Simulation summary

crystal; case; method; remark; result
the reaction Ti(CH3)Cl3* → Ti(CH2)Cl3* + H* on Al-terminated Al3Ti(110) precovered with 17.1 Al per nm²; 1.4 nm² cell; RPBE//rev-vdW-DF2; DFT didn't follow the whole path; energy of the transition state relative to the gas-phase reactant 1.04 eV
MoO2Cl2* → MoO2Cl* + Cl* on Mo(110) already carrying 14.3 × 10¹⁴ Al adatoms/cm²; supercell area of 1.12 nm²; r2SCAN+rVV10//rev-vdW-DF2; the same calculation in rev-vdW-DF2 missed its lab check on clean surfaces' barriers; "energy of the transition state relative to the gas-phase reactant -3.91 eV; energy of the transition state less that on the clean surface, both relative to the gas 1.14 eV"
Al(CH3)3* → Al(CH3)2* + CH3* on the (110) face of CoAl, Al/Co-terminated, with 6.6 Cl nm⁻² preadsorbed; supercell area of 0.91 nm²; RPBE//rev-vdW-DF2; "the saddle has no imaginary mode on a rigid slab; the layer rearranges into a higher form than its reference, and a lower one may exist; any barrier to entering the layer is left out; DFT didn't follow the whole path"; energy of the transition state relative to the gas-phase reactant 1.32 eV
HCOOH* → COOH* + H* on Ir(211) at a MeCp precoverage of 1.6 nm⁻²; supercell area of 1.82 nm²; rev-vdW-DF2; "this method missed its lab check on clean surfaces' barriers; any barrier to entering the layer is left out"; energy of the transition state relative to the gas-phase reactant -0.94 eV
the reaction Ru(C2H5)Cp(CO)2* → Ru(cyclo[CCHCHCHCH])(C2H5)(CO)2* + H* on Ru(0001) precovered with 5.0 C2H5 per nm²; 1.59 nm² cell; optB88-vdW//rev-vdW-DF2; "the same calculation in rev-vdW-DF2 missed its lab check on clean surfaces' barriers; the layer rearranges into a higher form than its reference, and a lower one may exist; the search may have missed a lower arrangement of the layer; any barrier to entering the layer is left out"; energy of the transition state relative to the gas-phase reactant -0.67 eV
reaction SiH3N(CH3)2* → N(CH3)2* + SiH3* on Ni-terminated δ-Ni2Si(100) (axes b < a < c) precovered with 2.9 CH2CHCH2 per nm²; supercell area of 1.05 nm²; rev-vdW-DF2; "this method missed its lab check on clean surfaces' barriers; the barrier may be too high, as the path starts above the reactants' lowest state; the layer rearranges into a higher form than its reference, and a lower one may exist"; "energy of the transition state relative to the gas-phase reactant -0.41 eV; energy of the transition state less that on the clean surface, both relative to the gas 0.96 eV"
the reaction Ti(CH3CH(CH3)O)4* → Ti(CH3CH(CH3)O)3(CH3C(CH3)O)* + H* on Si-terminated C54-TiSi2(111) precovered with 4.4 I per nm²; 1.82 nm² cell; RPBE//rev-vdW-DF2; -; energy of the transition state relative to the gas-phase reactant 2.74 eV
the reaction ScCp2Cl* → Sc(cyclo[CCHCHCHCH])CpCl* + H* on Al/Sc-terminated Al3Sc(111) precovered with 2.5 (Cp) per nm²; 2.03 nm² cell; optB88-vdW//rev-vdW-DF2; "the same calculation in rev-vdW-DF2 missed its lab check on clean surfaces' barriers; the surface itself rearranges; any barrier to entering the layer is left out"; energy of the transition state relative to the gas-phase reactant -0.02 eV